{"compound": "polar orthorhombic (Pca21) HfO2 with Y on 6.25% of the cation sites and compensating vacancies on 1.56% of the O sites", "system": "(001) film at +3% biaxial strain, one quasi-random Hf30Y2O63 cell, single domain, axis 1 the long one and 3 along the polarization as counted from fluorite", "method": "GGA-PBEsol", "remark": "not checked against measurements", "elastic constant C44 [GPa]": 76, "elastic constant C55 [GPa]": 37, "elastic constant C66 [GPa]": 82}
{"compound": "polar Pca2₁ phase of Hf0.5Zr0.5O2 with 6.25 cat.% Sr and compensating vacancies on 3.12% of O sites", "system": "stress-free, one Hf15Zr15Sr2O62 SQS, monodomain, 1 = long axis, 3 = polarization direction with fluorite as the nonpolar reference", "method": "HSE06 hybrid DFT", "remark": "not checked against measurements", "elastic constant C44 [GPa]": 87, "elastic constant C55 [GPa]": 69, "elastic constant C66 [GPa]": 99}
{"compound": "polar orthorhombic (Pca21) ZrO2 with Gd on 6.25% of the cation sites and compensating vacancies on 1.56% of the O sites", "system": "(111) film at 0% biaxial strain, one quasi-random Zr30Gd2O63 cell, single domain, axis 1 the long one and 3 along the polarization as counted from fluorite", "method": "GGA-PBEsol", "remark": "not checked against measurements", "elastic constant C44 [GPa]": 70, "elastic constant C55 [GPa]": 72, "elastic constant C66 [GPa]": 105}
{"compound": "polar Pca2₁ phase of Hf0.5Zr0.5O2 with 6.25 cat.% Y and compensating vacancies on 1.56% of O sites", "system": "Hf15Zr15Y2O63 SQS (one configuration), (001) film, in-plane strain -3% biaxial, single domain, long axis labelled 1, polarization axis labelled 3 with its sense taken from the fluorite parent", "method": "r²SCAN+rVV10", "remark": "not checked against measurements", "elastic constant C44 [GPa]": 91, "elastic constant C55 [GPa]": 96, "elastic constant C66 [GPa]": 142}
{"compound": "polar Pca2₁ phase of HfO2 with 6.25 cat.% Er and compensating vacancies on 1.56% of O sites", "system": "Hf30Er2O63 SQS (one configuration), (111) film, in-plane strain +2% biaxial, single domain, long axis labelled 1, polarization axis labelled 3 with its sense taken from the fluorite parent", "method": "GGA-PBEsol", "remark": "not checked against measurements", "elastic constant C44 [GPa]": 77, "elastic constant C55 [GPa]": 56, "elastic constant C66 [GPa]": 99}
{"compound": "polar orthorhombic (Pca2_1) Hf0.5Zr0.5O2, Nb on 12.5% of cation sites, compensating cation vacancies on 3.12% of cation sites", "system": "stress-free, one Zr14Hf13Nb4O64 SQS, monodomain, 1 = long axis, 3 = polarization direction with fluorite as the nonpolar reference", "method": "r²SCAN+rVV10", "remark": "not checked against measurements", "elastic constant C44 [GPa]": 80, "elastic constant C55 [GPa]": 84, "elastic constant C66 [GPa]": 122}
{"compound": "Pca2_1 Hf0.5Zr0.5O2:(La,Al) with 3.12% La and 3.12% Al on the cation sublattice and 1.56% charge-compensating V_O on the O sublattice", "system": "stress-free, one Hf15Zr15LaAlO63 SQS, monodomain, 1 = long axis, 3 = polarization direction with fluorite as the nonpolar reference", "method": "r²SCAN+rVV10", "remark": "not checked against measurements", "elastic constant C44 [GPa]": 90, "elastic constant C55 [GPa]": 88, "elastic constant C66 [GPa]": 121}
{"compound": "polar orthorhombic (Pca21) Hf0.5Zr0.5O2 with Gd on 12.5% of the cation sites and Nb on 12.5% of the cation sites", "system": "stress-free, one quasi-random Hf12Zr12Gd4Nb4O64 cell, single domain, axis 1 the long one and 3 along the polarization as counted from fluorite", "method": "r²SCAN+rVV10", "remark": "not checked against measurements", "elastic constant C44 [GPa]": 84, "elastic constant C55 [GPa]": 80, "elastic constant C66 [GPa]": 119}
{"compound": "Ti-doped polar orthorhombic HfO2 (Pca2₁) with Ti on 6.25% of cation sites", "system": "Hf30Ti2O64 SQS (one configuration), (111) film, in-plane strain +2% biaxial, single domain, long axis labelled 1, polarization axis labelled 3 with its sense taken from the fluorite parent", "method": "GGA-PBEsol", "remark": "not checked against measurements", "elastic constant C44 [GPa]": 81, "elastic constant C55 [GPa]": 55, "elastic constant C66 [GPa]": 107}
{"compound": "polar orthorhombic Hf0.5Zr0.5O2 (space group Pca2_1) with 3.12% of the cations replaced by Y and 1.56% of the anions replaced by H", "system": "stress-free, one Zr16Hf15YO63H SQS, monodomain, 1 = long axis, 3 = polarization direction with fluorite as the nonpolar reference", "method": "GGA-PBEsol", "remark": "not checked against measurements", "elastic constant C44 [GPa]": 84, "elastic constant C55 [GPa]": 85, "elastic constant C66 [GPa]": 122}
{"compound": "Ge-doped polar orthorhombic ZrO2 (Pca2₁) with Ge on 6.25% of cation sites", "system": "Zr30Ge2O64 SQS (one configuration), (001) film, in-plane strain 0% biaxial, single domain, long axis labelled 1, polarization axis labelled 3 with its sense taken from the fluorite parent", "method": "GGA-PBEsol", "remark": "not checked against measurements", "elastic constant C44 [GPa]": 76, "elastic constant C55 [GPa]": 61, "elastic constant C66 [GPa]": 99}
{"compound": "In/Nb co-substituted Pca2₁ ZrO2 (In on 6.25% of cation sites, Nb on 6.25% of cation sites)", "system": "stress-free, one Zr28In2Nb2O64 SQS, monodomain, 1 = long axis, 3 = polarization direction with fluorite as the nonpolar reference", "method": "GGA-PBEsol", "remark": "not checked against measurements", "elastic constant C44 [GPa]": 79, "elastic constant C55 [GPa]": 79, "elastic constant C66 [GPa]": 114}
{"compound": "polar Pca2₁ phase of ZrO2 with 6.25 cat.% Mg and compensating vacancies on 3.12% of O sites", "system": "Zr30Mg2O62 SQS (one configuration), (001) film, in-plane strain +2% biaxial, single domain, long axis labelled 1, polarization axis labelled 3 with its sense taken from the fluorite parent", "method": "GGA-PBEsol", "remark": "not checked against measurements", "elastic constant C44 [GPa]": 61, "elastic constant C55 [GPa]": 50, "elastic constant C66 [GPa]": 72}
{"compound": "polar orthorhombic (Pca21) ZrO2 with Sm on 18.8% of the cation sites and compensating vacancies on 4.69% of the O sites", "system": "stress-free, one quasi-random Zr26Sm6O61 cell, single domain, axis 1 the long one and 3 along the polarization as counted from fluorite", "method": "r2SCAN meta-GGA", "remark": "not checked against measurements; the polar phase is strongly distorted", "elastic constant C44 [GPa]": 64, "elastic constant C55 [GPa]": 54, "elastic constant C66 [GPa]": 67}
{"compound": "Al/Ta co-substituted Pca2₁ Hf0.5Zr0.5O2 (Al on 6.25% of cation sites, Ta on 6.25% of cation sites)", "system": "Hf14Zr14Al2Ta2O64 SQS (one configuration), (001) film, in-plane strain -2% biaxial, single domain, long axis labelled 1, polarization axis labelled 3 with its sense taken from the fluorite parent", "method": "DFT-LDA", "remark": "not checked against measurements", "elastic constant C44 [GPa]": 90, "elastic constant C55 [GPa]": 96, "elastic constant C66 [GPa]": 119}
{"compound": "Ti-doped polar orthorhombic Hf0.5Zr0.5O2 (Pca2₁) with Ti on 6.25% of cation sites", "system": "Hf15Zr15Ti2O64 SQS (one configuration), (001) film, in-plane strain -3% biaxial, single domain, long axis labelled 1, polarization axis labelled 3 with its sense taken from the fluorite parent", "method": "r²SCAN+rVV10", "remark": "not checked against measurements", "elastic constant C44 [GPa]": 96, "elastic constant C55 [GPa]": 110, "elastic constant C66 [GPa]": 161}
{"compound": "Pca2_1 ZrO2:(Ga,Sc) with 6.25% Ga and 6.25% Sc on the cation sublattice and 3.12% charge-compensating V_O on the O sublattice", "system": "stress-free, one Zr28Ga2Sc2O62 SQS, monodomain, 1 = long axis, 3 = polarization direction with fluorite as the nonpolar reference", "method": "r²SCAN+rVV10", "remark": "not checked against measurements; the polar phase is strongly distorted", "elastic constant C44 [GPa]": 61, "elastic constant C55 [GPa]": 54, "elastic constant C66 [GPa]": 86}
{"compound": "polar Pca2₁ phase of Hf0.5Zr0.5O2 with 3.12 cat.% Sr and compensating vacancies on 1.56% of O sites", "system": "Zr16Hf15SrO63 SQS (one configuration), (001) film, in-plane strain +1% biaxial, single domain, long axis labelled 1, polarization axis labelled 3 with its sense taken from the fluorite parent", "method": "r²SCAN+rVV10", "remark": "not checked against measurements", "elastic constant C44 [GPa]": 86, "elastic constant C55 [GPa]": 78, "elastic constant C66 [GPa]": 110}
{"compound": "polar orthorhombic (Pca21) Hf0.5Zr0.5O2 with Sc on 12.5% of the cation sites and compensating vacancies on 3.12% of the O sites", "system": "(111) film at 0% biaxial strain, one quasi-random Hf14Zr14Sc4O62 cell, single domain, axis 1 the long one and 3 along the polarization as counted from fluorite", "method": "DFT-LDA", "remark": "not checked against measurements; the polar phase is strongly distorted", "elastic constant C44 [GPa]": 67, "elastic constant C55 [GPa]": 57, "elastic constant C66 [GPa]": 92}
{"compound": "polar Pca2₁ phase of ZrO2 with 6.25 cat.% Sc and compensating vacancies on 1.56% of O sites", "system": "Zr30Sc2O63 SQS (one configuration), (111) film, in-plane strain -2% biaxial, single domain, long axis labelled 1, polarization axis labelled 3 with its sense taken from the fluorite parent", "method": "r²SCAN+rVV10", "remark": "not checked against measurements", "elastic constant C44 [GPa]": 84, "elastic constant C55 [GPa]": 90, "elastic constant C66 [GPa]": 123}
{"compound": "polar orthorhombic (Pca21) HfO2 with Sn on 3.12% of the cation sites and uncompensated vacancies on 3.12% of the O sites", "system": "stress-free, one quasi-random Hf31SnO62 cell, single domain, axis 1 the long one and 3 along the polarization as counted from fluorite", "method": "GGA-PBEsol", "remark": "not checked against measurements", "elastic constant C44 [GPa]": 85, "elastic constant C55 [GPa]": 86, "elastic constant C66 [GPa]": 116}
{"compound": "polar orthorhombic (Pca21) HfO2 with La on 6.25% of the cation sites and compensating vacancies on 1.56% of the O sites", "system": "(001) film at -2% biaxial strain, one quasi-random Hf30La2O63 cell, single domain, axis 1 the long one and 3 along the polarization as counted from fluorite", "method": "r²SCAN+rVV10", "remark": "not checked against measurements", "elastic constant C44 [GPa]": 95, "elastic constant C55 [GPa]": 95, "elastic constant C66 [GPa]": 137}
{"compound": "polar Pca2₁ phase of ZrO2 with 6.25 cat.% La and compensating vacancies on 1.56% of O sites", "system": "Zr30La2O63 SQS (one configuration), (001) film, in-plane strain -3% biaxial, single domain, long axis labelled 1, polarization axis labelled 3 with its sense taken from the fluorite parent", "method": "r2SCAN meta-GGA", "remark": "not checked against measurements", "elastic constant C44 [GPa]": 83, "elastic constant C55 [GPa]": 87, "elastic constant C66 [GPa]": 127}
{"compound": "polar orthorhombic ZrO2 (space group Pca2_1) with 6.25% of the cations replaced by Al and 3.12% of the anions replaced by F", "system": "stress-free, one Zr30Al2O62F2 SQS, monodomain, 1 = long axis, 3 = polarization direction with fluorite as the nonpolar reference", "method": "GGA-PBEsol", "remark": "not checked against measurements", "elastic constant C44 [GPa]": 64, "elastic constant C55 [GPa]": 60, "elastic constant C66 [GPa]": 102}